Formula	Space group	Case	Method	Electron affinity [eV]
Tl2SeBr6	I4/m	(101) surface, 17.7 Å film	GAM	4.49
tetragonal MoLu2O6	I-42m	(101) slab, 11.6 Å slab	DFT (PBEsol)	3.33